First-principles data

We ran rev-vdW-DF2 on an ordered monolayer of the carboxylic acid C8H8O2 (R-COOH → RCOO* + ½ H2, R = benzyl) on (111) face of bare rhodium (areal density 3.22 nm⁻², 1-molecule supercell) (remark: this kind of calculation missed its lab check; such tilts were far too large) and found that its tilt of the tails from the surface normal is 74 degrees. When an ordered monolayer of the alcohol C10H5F17O (R-OH → RO* + ½ H2, R = 1H,1H,2H,2H-perfluorodecyl) on (111) face of bare copper (areal density 2.6 nm⁻², 1-molecule supercell) is calculated with rev-vdW-DF2 (remark: this kind of calculation missed its lab check; such tilts were far too large), the tilt of the tails from the surface normal is 49 degrees. We ran rev-vdW-DF2 on an ordered monolayer of the alcohol C18H38O (R-OH → RO* + H*, R = octadecyl, H* on a surface anion) on bare rutile SnO2(110) (areal density 2.33 nm⁻², 1-molecule supercell) (remark: this kind of calculation missed its lab check; sensitive to the slab's thickness; such tilts were far too large) and found that its tilt of the tails from the surface normal is 66 degrees. We ran rev-vdW-DF2 on an ordered monolayer of the thiol C6H5F9S (R-SH → RS* + ½ H2, R = 1H,1H,2H,2H-perfluorohexyl) on (0001) face of bare ruthenium (areal density 2.65 nm⁻², 1-molecule supercell) (remark: this kind of calculation missed its lab check; such tilts were far too large) and found that its tilt of the tails from the surface normal is 57 degrees. When an ordered monolayer of the amine C10H6F17N (R-NH2 → RNH2*, R = 1H,1H,2H,2H-perfluorodecyl) on bare CoSi2(111), ending in a Si-Co-Si trilayer (areal density 2.73 nm⁻², 1-molecule supercell) is calculated with rev-vdW-DF2 (remark: this kind of calculation missed its lab check; such tilts were far too large), the tilt of the tails from the surface normal is 47 degrees. We ran rev-vdW-DF2 on an ordered monolayer of the sulfonic acid C4H10O3S (R-SO3H → RSO3* + ½ H2, R = butyl) on bare Al(111) (4.84 molecules per nm², 1 per cell) (remark: this kind of calculation missed its lab check; such tilts were far too large) and found that its tilt of the tails from the surface normal is 38 degrees.